At the PBEsol level, the (11-20) surface of Ag2LiCl2Br (P3m1) (5.8 Å film) shows an electron affinity (EA) of 4.30 eV.